Simulation summary

Compound & System & Theory & Remark & E$_{a}$(from adsorbed state, 250 °C) in the Arrhenius rate law [eV] & Common logarithm of the forward reaction rate coefficient (per second, from the adsorbed state) at 250 °C & log10 k$_{r}$ (reverse reaction, k$_{r}$ in s⁻¹) at 250 °C & log10 of the probability of reaction per gas-surface collision at 250 °C \\
\hline
a-HfO$_{2}$ with an OH site density of 6.7 sites/nm² & reaction C2H3O2* + H2O → AcOH + OH* at a full inhibitor layer of acetic acid (bound by AcOH + OH* → C2H3O2* + H2O; 6.7 per nm²), lateral cell area 1.19 nm², under 10 Pa of gas & transition-state theory on ωB97M-V//r²SCAN+rVV10 & r2SCAN+rVV10 missed its lab check on layers' densities and losses; a lower path may exist; an unconfirmed saddle; one patch of a glass that a learned potential made; the top comes before the co-reactant splits; with estimated vibrations & 1.20 & 3.1 & 11.2 & -9.0 \\